Crystal, Symmetry, Functional, Result, experiment
Al2MgGe2(01-13) slab, P-3m1, r2SCAN, work function Φ 4.38 eV, -
SnSe2 (tin diselenide), P63mc, r2SCAN+rVV10, crystal density 5.82 g/cm³; energy relative to the most stable decomposition products 53 meV per atom; cohesive energy (E_coh) 3.32 eV/atom, "SnSe2 (P-3m1): cohesive energy = 3.03 eV per atom (heats of formation); SnSe2 (trigonal, P-3m1): density = 6.01 g/cm³"
orthorhombic dicobalt silicide, -, r2SCAN, calculated band gap E_g 0.00 eV, "band gap = 0 eV (metallic, no gap)"
MoB6O12, R-3, r2SCAN+rVV10, incompressibility 20 GPa, -